{"formula": "RbBaSb", "sg": "P63/mmc", "xc": "AM05", "remark": "doubtful", "electron band mass [mₑ]": 0.24}
{"formula": "RbK3Na2Sb2", "sg": "P3m1, no. 156", "xc": "LDA", "electron band mass [mₑ]": 0.12}